With r2SCAN, we obtain for Ag2Au5Zn [I4/mmm, no. 139] a bulk modulus of 136 GPa.

With r2SCAN, we obtain for Sr2Zn2Al [Immm] a bulk modulus of 34 GPa.

Calculations on TaW3 [Cmmm, no. 65] with r2SCAN yield a bulk modulus of 289 GPa.

With r2SCAN, we obtain for SrPdAsO6 [P312] a bulk modulus of 113 GPa.

With r2SCAN, we obtain for TaRuPdPt [Pmmm, no. 47] a bulk modulus of 276 GPa.

Calculations on Sr2CaAuN [P4/mmm, no. 123] with r2SCAN+rVV10 yield a bulk modulus of 51 GPa.

Calculations on SrYCuTe3 [Cmcm, no. 63] with r2SCAN+rVV10 yield a bulk modulus of 44 GPa.

With r2SCAN, we obtain for Ba2MgGa [Cmcm, no. 63] a bulk modulus of 23 GPa.

Calculations on RuRh2Pt [P4/mmm, no. 123] with r2SCAN yield a bulk modulus of 293 GPa.

Calculations on K4LiNp3O12 [Im-3m] with r2SCAN yield a bulk modulus of 80 GPa.

Calculations on Ca8Mg2Ir [C2/m, no. 12] with r2SCAN yield a bulk modulus of 24 GPa.

With r2SCAN+U, we obtain for AgMnAs2O7 [C2, no. 5] a bulk modulus of 100 GPa.

Calculations on Ca2Pt4Zn3 [Cmce, no. 64] with r2SCAN yield a bulk modulus of 121 GPa.

Calculations on Sr2MnRh4As3 [P-4m2, no. 115] with r2SCAN yield a bulk modulus of 120 GPa.

With r2SCAN+rVV10, we obtain for C10H9ClO2 [P-1] a bulk modulus of 15 GPa.

With r2SCAN, we obtain for Cd2ZnO3 [Imm2, no. 44] a bulk modulus of 119 GPa.

With r2SCAN+rVV10, we obtain for MoTe4Br [P-1, no. 2] a bulk modulus of 24 GPa.

Calculations on Sc5Ir6Zn [Immm, no. 71] with r2SCAN yield a bulk modulus of 184 GPa.

Calculations on Cr2FeB2 [P4/mbm, no. 127] with r2SCAN yield a bulk modulus of 282 GPa.

With r2SCAN, we obtain for La2PdCuZn4 [Amm2, no. 38] a bulk modulus of 76 GPa.

With r2SCAN, we obtain for LuPd2Si2 [I4/mmm] a bulk modulus of 146 GPa.

With r2SCAN, we obtain for TiSi2O6 [C2/c] a bulk modulus of 114 GPa.

With r2SCAN+rVV10, we obtain for K2Pb3(CO3)3F2 [P63/mmc, no. 194] a bulk modulus of 56 GPa.

With r2SCAN, we obtain for K3NS2O6·H2O [P-1] a bulk modulus of 28 GPa.